First-principles data

## amorphous Al2O3 surface bearing 7.2 OH groups per nm², reaction [C6H5O]* + MoO2Cl2 → Cl* + [C6H5O]MoO2Cl at a full inhibitor layer of phenol (bound by phenol + OH* → C6H5O* + H2O; 3.6 per nm²), 1.11 nm² surface unit cell, gas-phase pressure of 10 Pa
transition-state theory on HSE06-D3(BJ)//r2SCAN+rVV10 results
remark: not checked against measurements; from a constrained structure, not a true saddle; one patch of a glass that a learned potential made; the products lie above the transition state; the slab has a lower form; with estimated vibrations
log10 of the site-normalised net rate (s⁻¹) at 250 °C, parallel reactions not considered: -2.5
log10 of the site-normalised net rate (s⁻¹) at 400 °C, parallel reactions not considered: -2.2
log10 of the site-normalised net rate (s⁻¹) at 550 °C, parallel reactions not considered: -2.0

## bare Mo(110), reaction [C4H9S]* + Ru(EtCp)2 → EtCp* + [C4H9S]Ru(EtCp) (Ru(EtCp)2 = bis(ethylcyclopentadienyl)ruthenium) at a full inhibitor layer of butanethiol (bound by BuSH → C4H9S* + ½ H2; 5.9 per nm²), 1.54 nm² cell, gas at 10 Pa
transition-state theory on r2SCAN+rVV10 results
remark: not checked against measurements; a structure isn't fully relaxed; an inhibitor lifts off the surface, over an unknown barrier; from a constrained structure, not a true saddle; the final products' energy is unknown; with estimated vibrations
log10 of the site-normalised net rate (s⁻¹) at 150 °C, parallel reactions not considered: -103.1
log10 of the site-normalised net rate (s⁻¹) at 250 °C, parallel reactions not considered: -83.7
log10 of the site-normalised net rate (s⁻¹) at 350 °C, parallel reactions not considered: -70.5

## amorphous SiO2 with 4.1 OH per nm², reaction O-H* + Mo(C6H6)2 → O-Mo(C6H6)(C6H6·H)*, 1.45 nm² cell, gas at 10 Pa
transition-state theory on HSE06-D3(BJ)//r2SCAN+rVV10 results
remark: r2SCAN+rVV10 missed its lab check on sticking probabilities; a lower path may exist; a structure isn't fully relaxed; one patch of a glass that a learned potential made; the product can fall back, so it assumes a further step that takes 1 s; the slab has a lower form
log10 of the site-normalised net rate (s⁻¹) at 150 °C, parallel reactions not considered: -4.4
log10 of the site-normalised net rate (s⁻¹) at 250 °C, parallel reactions not considered: -6.2
log10 of the site-normalised net rate (s⁻¹) at 350 °C, parallel reactions not considered: -7.5
log10 of the site-normalised net rate (s⁻¹) at 450 °C, parallel reactions not considered: -8.4

## amorphous Si3N4, surface groups: 4.3 NH2/nm² + 4.3 NH/nm², reaction [C2H3O2]* + Ru(PhEt)(Et-chd) → [C2H3O2]Ru(PhEt)* + Et-chd (Ru(PhEt)(Et-chd) = (1-ethyl-1,4-cyclohexadiene)(ethylbenzene)ruthenium) at a full inhibitor layer of acetic acid (bound by AcOH + NH2* → C2H3O2* + NH3; 4.3 per nm²), 1.16 nm² surface unit cell, gas-phase pressure of 10 Pa
transition-state theory on r2SCAN+rVV10 results
remark: not checked against measurements; crowded by its periodic images; from a constrained structure, not a true saddle; its edge-sharing tetrahedra may be unusually reactive; one patch of a glass that a learned potential made; the products lie above the transition state; the slab has a lower form; with estimated vibrations
log10 of the site-normalised net rate (s⁻¹) at 150 °C, parallel reactions not considered: -20.3
log10 of the site-normalised net rate (s⁻¹) at 250 °C, parallel reactions not considered: -16.4
log10 of the site-normalised net rate (s⁻¹) at 350 °C, parallel reactions not considered: -13.7

## clean (110) surface of tungsten, reaction [C5H7O2]* + HfCp(OMe)3 → OMe* + [C5H7O2]Hf(C5H5)(OMe)2* (HfCp(OMe)3 = (cyclopentadienyl)trimethoxohafnium) at a full inhibitor layer of acetylacetone (enol) (bound by Hacac → C5H7O2* + ½ H2; 2.7 per nm²), 1.48 nm² surface unit cell, gas-phase pressure of 10 Pa
transition-state theory on r2SCAN+rVV10 results
remark: not checked against measurements; the product can fall back, so it assumes a further step that takes 1 s; with estimated vibrations
log10 of the site-normalised net rate (s⁻¹) at 150 °C, parallel reactions not considered: -26.9
log10 of the site-normalised net rate (s⁻¹) at 250 °C, parallel reactions not considered: -25.4
log10 of the site-normalised net rate (s⁻¹) at 350 °C, parallel reactions not considered: -24.4

## clean (111) surface of copper, reaction Zr(NMe2)4 → C8H23N4Zr* + H* (by C-H scission; Zr(NMe2)4 = tetrakis(dimethylamido)zirconium) at a full inhibitor layer of butanethiol (bound by BuSH → C4H9S* + ½ H2; 6.1 per nm²), less one molecule per cell,, 1.48 nm² surface unit cell, gas-phase pressure of 10 Pa
transition-state theory on optB88-vdW//r2SCAN+rVV10 results
remark: not checked against measurements; a product has no bond to the surface, and might desorb; with estimated vibrations
log10 of the site-normalised net rate (s⁻¹) at 150 °C, parallel reactions not considered: -22.9
log10 of the site-normalised net rate (s⁻¹) at 250 °C, parallel reactions not considered: -19.4
log10 of the site-normalised net rate (s⁻¹) at 350 °C, parallel reactions not considered: -16.9

## clean (0001) surface of ruthenium, reaction [C2H5O]* + HfCl4 → Cl* + [C2H5O]HfCl3* at a full inhibitor layer of ethanol (bound by EtOH → C2H5O* + ½ H2; 5.7 per nm²), less one molecule per cell,, 1.57 nm² surface unit cell, gas-phase pressure of 10 Pa
transition-state theory on rev-vdW-DF2//r2SCAN+rVV10 results
remark: not checked against measurements; an unconfirmed saddle; the separated products may be too high; with estimated vibrations
log10 of the site-normalised net rate (s⁻¹) at 150 °C, parallel reactions not considered: 4.1
log10 of the site-normalised net rate (s⁻¹) at 250 °C, parallel reactions not considered: 4.0
log10 of the site-normalised net rate (s⁻¹) at 350 °C, parallel reactions not considered: 3.7

## amorphous HfO2 surface bearing 6.7 OH groups per nm², reaction Hf(NMe2)4 → HfC8H24N4(H)* (in which the surface's O-H bond parts, with what it took from the surface in brackets; Hf(NMe2)4 = tetrakis(dimethylamido)hafnium) at a full inhibitor layer of trimethoxy(phenyl)silane (bound by SiPh(OMe)3 + H* → SiC8H11O2* + CH4O; 2.5 per nm²), 1.19 nm² surface unit cell, gas-phase pressure of 10 Pa
transition-state theory on r2SCAN+rVV10 results
remark: not checked against measurements; a product has no bond to the surface, and might desorb; a surface atom is drawn up, over an unknown barrier; an unconfirmed saddle; one patch of a glass that a learned potential made; the product can fall back, so it assumes a further step that takes 1 s; with estimated vibrations
log10 of the site-normalised net rate (s⁻¹) at 150 °C, parallel reactions not considered: -30.9
log10 of the site-normalised net rate (s⁻¹) at 250 °C, parallel reactions not considered: -29.0
log10 of the site-normalised net rate (s⁻¹) at 350 °C, parallel reactions not considered: -27.7

## Co native oxide surface model: wurtzite CoO(0001), 5.7 OH/nm², all bridging, reaction O-H* + MoOF4 → O-MoF4(OH)*, 1.40 nm² surface unit cell, gas-phase pressure of 10 Pa
transition-state theory on optB88-vdW//r2SCAN+rVV10 results
remark: r2SCAN+rVV10 missed its lab check on sticking probabilities; a higher saddle may lie on the way; includes a rearrangement of the surface; its electronic state is in doubt; other bonds change too; the product can fall back, so it assumes a further step that takes 1 s; this method nearly closes the oxide's gap; with estimated vibrations
log10 of the site-normalised net rate (s⁻¹) at 150 °C, parallel reactions not considered: -10.6
log10 of the site-normalised net rate (s⁻¹) at 250 °C, parallel reactions not considered: -8.5
log10 of the site-normalised net rate (s⁻¹) at 350 °C, parallel reactions not considered: -7.0
log10 of the site-normalised net rate (s⁻¹) at 450 °C, parallel reactions not considered: -6.0